Computed values

Task: estimate the DD-r2SCANH with spin-orbit coupling result for CsGa₃Te₈Cl₁₂ in P1.
Answer: DD-r2SCANH minimum direct gap minus fundamental gap 0.00 eV

Q: What does r2SCAN+U give for LiMn₂O₄ in P4₃32?
A: The theoretical density is 4.26 g/cc and the formation energy with respect to competing phases is 11 meV per atom.
Measurements on LiMn2O4 (spinel, Fd-3m) find a density of 4.2 g/cm³ (theoretical density).

Q: What does HSE06 give for CaZnOTe in P6₃mc?
A: The theoretical bandgap is 2.5 eV.

Q: What does r2SCAN give for Mg₃Mn₂N₄ in P4₂/n?
A: The maximum on-site magnetic moment is 2.85 μB, the saturation magnetisation μ_0M_s is 0.00 T and the energy gain of the FM state over the most stable alternative spin configuration is -189 meV per magnetic atom.

Q: What does r2SCAN give for CaAlGe₃ in P3̄m1?
A: The theoretical density is 4.21 g/cc, the formation energy with respect to competing phases is 18 meV per atom, the cohesive energy (E_coh) is 3.85 eV per atom and the D(E_F) is 0.04 per eV per atom.

Task: estimate the r2SCAN result for ScMnSi in P4/nmm.
Answer: maximum on-site magnetic moment 3.30 μB, saturation magnetisation μ_0M_s 0.00 T, modulus of the electron spin polarization P(E_F) 0.00 % and energy gain of the FM state over the most stable alternative spin configuration -28 meV per magnetic atom

Q: What does r2SCAN+rVV10 give for Ni₂SiTe₄ in Pm?
A: The theoretical density is 6.78 g/cc, the formation energy with respect to competing phases is 36 meV per atom, the cohesive energy (E_coh) is 3.73 eV per atom and the D(E_F) is 0.46 per eV per atom.

Task: estimate the r2SCAN result for BaLaTaO5 in Pnma (no spin).
Answer: theoretical bandgap 4.2 eV

Task: estimate the r2SCAN+rVV10 result for CrTeI in R3m.
Answer: theoretical density 5.73 g/cc, formation energy with respect to competing phases -3 meV per atom and cohesive energy (E_coh) 3.11 eV per atom

Task: estimate the HSE06 result for Al₄GeO₈ in P2₁/c.
Answer: volume per atom 9 Å³/atom

Q: What does r2SCAN give for Ti₂Mn₃Al (112̄0) in P6₃/mmc?
A: The work function Φ is 3.9 eV.

Task: estimate the r2SCAN result for Co2Ga2Al in P-3m1 (remark: the magnetic order is undecided).
Answer: maximum on-site magnetic moment 0.61 μB, saturation magnetisation μ_0M_s 0.20 T, modulus of the electron spin polarization P(E_F) 44 % and energy gain of the FM state over the most stable alternative spin configuration 0.0 meV per magnetic atom

Q: What does PBEsol give for FeCoB in Fmmm?
A: The theoretical bandgap is 0.0 eV.

Q: What does r2SCAN give for ScTi₂N₂ (001) in Immm?
A: The surface energy per unit area is 2.1 J/m2.

Q: What does r2SCAN give for Ta₃N₄ (110) in I4̄3d?
A: The surface energy per unit area is 0.1 J/m2.

Task: estimate the r2SCAN+rVV10 result for Pb2TiO5 in Pnma.
Answer: theoretical density 7.88 g/cc, formation energy with respect to competing phases 75 meV per atom and cohesive energy (E_coh) 5.11 eV per atom